{"formula": "monoclinic RaCuB2O5", "sg": "#5", "case": "iron on the copper site, 1 in 6", "xc": "HSE06", "calculated gap between filled and empty levels [eV]": 1.915, "net spin moment of the cell [μB]": 9, "largest spin moment on one atom [μB]": 3.484}
{"formula": "monoclinic TaMoAs4", "sg": "#10", "xc": "r²SCAN", "mean distance from Ta to its 11 nearest neighbours [Å]": 2.845}